Calculated properties

DFT-LDA gives the (110) face of AgNiMg2 (Fm-3m) (slab thickness = 4.5 Å) a vacuum work function of 3.77 eV. GGA-PBEsol gives Sb_Hf (next to 6 Se) in a sheet of Zr2Hf3S4Se6 (site fraction 1/6) (remark: doubtful: the moment doesn't fit the electron count, so bands are partly filled on this k-mesh) a total spin moment m_s of the cell of 0.593 μ_B and a largest single-site spin moment (m_max) of 0.059 μ_B. revPBE0 gives neutral V_O (next to 4 In) in SnIn4O8 (C2/m) (calculated in a cell of 26 atoms) a computed widest DOS gap near the Fermi level E_F of 2.629 eV and a computed E_LUMO − E_HOMO of 2.629 eV. GGA-PBEsol gives Sn3Sb2As (I4/mmm) a formation energy from the elements of -0.03 eV atom⁻¹. r2SCAN+D3(BJ)-ATM predicts that neutral H_i in AgGeAsO5 (C2/c) (32-atom supercell, referenced to the pure elements) (remark: doubtful: it includes the strain energy of another functional's geometry) has a ΔE_f of 0.92 eV. PET-OMAD-S (machine-learned potential) predicts that Te_Se (next to 1 Ag, 2 Sc and 1 Zr) in ZrAgScSe4 (Imma) (site fraction 1/32) has an energy of substitution of 0.82 eV. PET-OMAD-S (machine-learned potential) gives the (110) face of MoW2Ta (Fm-3m) (slab thickness = 4.5 Å) a γ_surf of 3.09 J m-2. MACE-MPA-0 (machine-learned potential) predicts that Ni2SrP2 (I4/mmm) has a Voigt–Reuss–Hill shear modulus of 26.82 GPa, an E_Hill of 68.80 GPa, an elastic constant C11 of 161.5 GPa, an elastic constant C12 of 24.90 GPa, an elastic constant C13 of 44.93 GPa and an elastic constant C33 of 40.22 GPa. HSE06 hybrid DFT gives Cd2Rb2SSe2 (C2/m) a computed E_gap of 2.22 eV. HSE12s gives the (100) surface of Au8In (C2/m) (8.6 Å film) a computed E_gap of 0.00 eV. r2SCAN meta-GGA predicts that CsRbBi2S4 (C2) has a unit cell dimension a of 9.254 angstrom, a lattice constant b of 10.06 angstrom, a lattice constant c of 7.200 angstrom and a lattice angle β of the conventional cell of 120.5 °. DFT-LDA gives Cu3AgCa2P4 (P-4m2) a DOS near E_F (about ±0.4 eV) of 0.322 states/eV per atom. HSE12 gives a 2D sheet of BiAs3S6 (P21/m) (1L) an E_vac − E_CBM of 4.18 eV. DFT-LDA predicts that the (110) surface of Ca4Mg (I4/m) (13.6 Å film) has a DOS near E_F (about ±0.2 eV) of 1.409 states/eV per atom. SOGGA predicts that the (100) face of NiSr2H5 (I4mm) (slab thickness = 7.8 Å) has a DOS near E_F (about ±0.2 eV) of 0.298 states/eV per atom. rVV10 gives ZrSi3S8 (P-3m1) an elastic constant C44 of 9.11 GPa, a largest normal-mode wavenumber at the simulation cell's Brillouin-zone center of 480.6 cm-1 and a ν (Hill average) of 0.265. GGA-PBEsol predicts that neutral Se_i in In3SbSe2 (I4/mmm) (30-atom supercell, referenced to the pure elements) (remark: doubtful) has a ΔE_f of 1.53 eV. vdW-DF-cx predicts that neutral H_i in LiCl (P63/mmc) (calculated in a cell of 48 atoms) has a total spin moment m_s of the cell of 1 μ_B and a largest single-site spin moment (m_max) of 0.472 μ_B. GGA-PBEsol predicts that Ba3CaMg (Cmcm) has an average volume per atom of 47.1 Å3/atom. SOGGA gives a 2D sheet of TiHf2Te6 a vacuum work function of 4.88 eV. BEEF-vdW gives the (100) face of GaAu2MgBa (I-4m2) (slab thickness = 4.4 Å) (remark: doubtful: it includes the strain energy of another functional's geometry) a γ_surf of 0.72 J m-2. PET-OMat-S (machine-learned potential) predicts that a neutral Sb-on-Hf antisite in HfSb2 (P4/nmm) (24-atom cell, Sb-rich) has a ΔE_f of 1.10 eV. DFT-LDA gives a 2D sheet of BiTi (P4/nmm) (1L) (remark: doubtful: it includes the strain energy of another functional's geometry) a formation energy from the elements of -0.16 eV atom⁻¹. r2SCAN meta-GGA gives Ga4Se3Te3 (Cm) a unit cell dimension a of 13.35 angstrom, a lattice constant b of 4.081 angstrom and a lattice constant c of 11.79 angstrom. r2SCAN+D3(BJ) gives a 2D sheet of ReNb3Se8 (Cm) (1L) a mean distance to the closest neighbouring atom of 2.562 angstrom, a thickness between the outermost atoms of 3.365 angstrom, a unit cell dimension a of 3.399 angstrom and a lattice constant b of 11.78 angstrom. r2SCAN meta-GGA predicts that W substituting for Ta (next to 3 Mo and 11 Ta) in Ta6Mo (R-3m) (1 in 24) has an energy of substitution of 0.03 eV. GGA-PBEsol predicts that neutral Ir_Ni in Ni2Ir3La (P6/mmm) (36-atom supercell, referenced to the pure elements) has a ΔE_f of 0.51 eV. r2SCAN+SOC predicts that the (110) face of Ga5Zn2Ag4 (C2/m) (slab thickness = 8.7 Å) (remark: doubtful: it includes the strain energy of another functional's geometry) has a γ_surf of 0.66 J m-2. vdW-DF3-opt1 gives the (100) face of Bi2RbBr7 (P-1) (slab thickness = 14.7 Å) an ionisation energy of 6.73 eV. PBEsol+U gives the (010) face of MnKF4 (P21/c) (slab thickness = 3.8 Å) (remark: doubtful: it includes the strain energy of another functional's geometry) a γ_surf of 0.38 J m-2. DSH predicts that Ge_Si in Ca3SiO5 (P63mc) (site fraction 1/4) has a computed widest DOS gap near the Fermi level E_F of 6.026 eV and a computed E_LUMO − E_HOMO of 6.026 eV. rVV10 gives PbAt2 (Cmc21) an average volume per atom of 45.2 Å3/atom.